Formula; Case; Method; Remark; Si-Cl separation at the saddle point (bond formed in the reaction) [Å]; Silicon-germanium distance in the transition-state geometry, for the bond that breaks [Å]; Lower bound on the barrier's imaginary frequency along the reaction coordinate at the transition state [cm-1]
Si(100)-(2×1), with one Cl on each dimer atom; "etch step (*Ge)(*Si)SiCl2 + Cl(g) → (*Si)SiCl3 + *Ge• (Cl• breaking the Si-Ge back bond, from the Si side; once the site has reacted with 1 Cl2; Ge in place of one of the site's Si neighbours), 1.18 nm² cell"; r2SCAN+rVV10; includes the strain of a crowded layer; 3.39; 2.52; 41